Computed values

* the reaction ZrBr4(g) + 4 SiH2Cl2(g) → ZrSi2(s) + 2 SiCl2(g) + 4 HBr(g) + 4 HCl(g): RPBE//rev-vdW-DF2 (remark: this method missed its lab check, putting depositions too far uphill) electronic reaction energy 9.17 eV, reaction free energy with each gas at 1 bar (200 °C) 5.82 eV, reaction free energy with each gas at 1 bar (300 °C) 5.18 eV, reaction free energy with each gas at 1 bar (400 °C) 4.55 eV
* reaction 3 Hf(N(CH3)2)4(g) + 5 (CH3)2NNH2(g) → Hf3N4(s) + 17 CH3NCH2(g) + 12 H2(g) + NH3(g): optB88-vdW//rev-vdW-DF2 (remark: this method missed its lab check, putting depositions too far uphill) electronic reaction energy 9.67 eV, reaction free energy with each gas at 1 bar (200 °C) -8.45 eV, reaction free energy with each gas at 1 bar (300 °C) -11.45 eV, reaction free energy with each gas at 1 bar (400 °C) -14.48 eV
* the reaction Mo(CO)6(g) + 3 H2O(g) → Mo(s) + 3 CO2(g) + 3 CO(g) + 3 H2(g): RPBE//rev-vdW-DF2 (remark: this method missed its lab check, putting depositions too far uphill) electronic reaction energy 2.45 eV, reaction free energy with each gas at 1 bar (200 °C) -1.08 eV, reaction free energy with each gas at 1 bar (300 °C) -1.67 eV, reaction free energy with each gas at 1 bar (400 °C) -2.27 eV
* reaction 7/2 [Al(N(CH3)2)3]2(g) + ZrBr4(g) → ZrAl3(s) + 4 Al(N(CH3)2)2Br(g) + 13 CH3NCH2(g) + 13/2 H2(g): optB88-vdW//rev-vdW-DF2 (remark: this method missed its lab check, putting depositions too far uphill) electronic reaction energy 25.71 eV, reaction free energy with each gas at 1 bar (200 °C) 8.54 eV, reaction free energy with each gas at 1 bar (300 °C) 5.49 eV, reaction free energy with each gas at 1 bar (400 °C) 2.42 eV
* the reaction Sc(MeCp)3(g) + 1/2 Si2H6(g) → ScSi(s) + 3 cyclo[C(CH2)CHCHCHCH](g) + 3 H2(g): rev-vdW-DF2 (remark: this method missed its lab check, putting depositions too far uphill) electronic reaction energy 5.33 eV, reaction free energy with each gas at 1 bar (200 °C) 1.89 eV, reaction free energy with each gas at 1 bar (300 °C) 1.29 eV, reaction free energy with each gas at 1 bar (400 °C) 0.69 eV
* reaction Cu(acac)2(g) + Si2H6(g) → Cu(s) + 2 SiH3OC(CH3)(CHC(CH3)(O))(g), acac: acetylacetonate: r2SCAN+rVV10//rev-vdW-DF2 (remark: this method missed its lab check, putting depositions too far uphill) electronic reaction energy -1.54 eV, reaction free energy with each gas at 1 bar (200 °C) -1.47 eV, reaction free energy with each gas at 1 bar (300 °C) -1.47 eV, reaction free energy with each gas at 1 bar (400 °C) -1.46 eV
* reaction Co(iPr-amd)2(g) + 2 SiH3N(CH3)2(g) → CoSi2(s) + 4 CH2CNCCH(g) + 2 CH3NCH2(g) + 15 H2(g), iPr-amd: N,N'-diisopropylacetamidinate: RPBE//rev-vdW-DF2 (remark: this method missed its lab check, putting depositions too far uphill) electronic reaction energy 21.31 eV, reaction free energy with each gas at 1 bar (200 °C) 5.78 eV, reaction free energy with each gas at 1 bar (300 °C) 3.24 eV, reaction free energy with each gas at 1 bar (400 °C) 0.66 eV
* the reaction Ni(CH2CHCH2)Cp(g) + 1/3 HCHO(g) → Ni(s) + 5/3 CpH(g) + 1/3 H2O(g): RPBE//rev-vdW-DF2 (remark: this method missed its lab check, putting depositions too far uphill) electronic reaction energy -0.59 eV, reaction free energy with each gas at 1 bar (200 °C) -1.02 eV, reaction free energy with each gas at 1 bar (300 °C) -1.11 eV, reaction free energy with each gas at 1 bar (400 °C) -1.20 eV
* reaction Co(CO)4(g) + SiHCl3(g) + H2(g) → CoSi(s) + 4 CO(g) + 3 HCl(g): rev-vdW-DF2 (remark: this method missed its lab check, putting depositions too far uphill) electronic reaction energy 3.39 eV, reaction free energy with each gas at 1 bar (200 °C) 0.67 eV, reaction free energy with each gas at 1 bar (300 °C) 0.14 eV, reaction free energy with each gas at 1 bar (400 °C) -0.37 eV
* net deposition reaction WCl5 (g) + 5⁄2 SiH4 (g) -> W (s) + 5⁄2 SiCl2 (g) + 5 H2 (g): r2SCAN+rVV10//rev-vdW-DF2 (remark: this method missed its lab check, putting depositions too far uphill) electronic reaction energy 0.97 eV, reaction free energy with each gas at 1 bar (200 °C) -1.73 eV, reaction free energy with each gas at 1 bar (300 °C) -2.23 eV, reaction free energy with each gas at 1 bar (400 °C) -2.74 eV
* reaction Ti(CH3)Cl3(g) + 2 SiH3Cl(g) → TiSi2(s) + CH4(g) + 5 HCl(g): r2SCAN+rVV10//rev-vdW-DF2 (remark: this method missed its lab check, putting depositions too far uphill) electronic reaction energy 2.70 eV, reaction free energy with each gas at 1 bar (200 °C) 1.20 eV, reaction free energy with each gas at 1 bar (300 °C) 0.88 eV, reaction free energy with each gas at 1 bar (400 °C) 0.57 eV
* reaction Co(acac)2(g) + 16/3 O3(g) → Co(s) + 10 CO2(g) + 7 H2(g), acac: acetylacetonate: RPBE//rev-vdW-DF2 (remark: this method missed its lab check, putting depositions too far uphill) electronic reaction energy -38.53 eV, reaction free energy with each gas at 1 bar (200 °C) -46.10 eV, reaction free energy with each gas at 1 bar (300 °C) -47.44 eV, reaction free energy with each gas at 1 bar (400 °C) -48.79 eV
* Pt(s) formation from Pt(CH2CHCH2)2(g) and 6 (CH3)2NNH2(g) with 6 CH3NCH2(g), 6 HCN(g) and 11 H2(g) as by-products: RPBE//rev-vdW-DF2 (remark: this method missed its lab check, putting depositions too far uphill) electronic reaction energy 7.86 eV, reaction free energy with each gas at 1 bar (200 °C) -6.11 eV, reaction free energy with each gas at 1 bar (300 °C) -8.39 eV, reaction free energy with each gas at 1 bar (400 °C) -10.70 eV
* reaction 7 AlH3(N(CH3)3)(g) + 3 [CuCl]3(g) → Cu9Al4(s) + 3 AlCl3(g) + 7 N(CH3)3(g) + 21/2 H2(g): RPBE//rev-vdW-DF2 (remark: this method missed its lab check, putting depositions too far uphill) electronic reaction energy -12.89 eV, reaction free energy with each gas at 1 bar (200 °C) -18.84 eV, reaction free energy with each gas at 1 bar (300 °C) -19.99 eV, reaction free energy with each gas at 1 bar (400 °C) -21.16 eV
* net reaction MoBr4(g) + 3SiH3CH3(g) = MoSi2(s) + SiBr4(g) + 3H2(g) + 3CH4(g): r2SCAN+rVV10//rev-vdW-DF2 (remark: this method missed its lab check, putting depositions too far uphill) electronic reaction energy -4.53 eV, reaction free energy with each gas at 1 bar (200 °C) -5.56 eV, reaction free energy with each gas at 1 bar (300 °C) -5.78 eV, reaction free energy with each gas at 1 bar (400 °C) -6.00 eV
* reaction 2 Ni(s) + O2(g) → 2 NiO(s): optB88-vdW//rev-vdW-DF2 (remark: not checked against measurements) electronic reaction energy -3.40 eV, reaction free energy with each gas at 1 bar (200 °C) -2.54 eV, reaction free energy with each gas at 1 bar (300 °C) -2.37 eV, reaction free energy with each gas at 1 bar (400 °C) -2.20 eV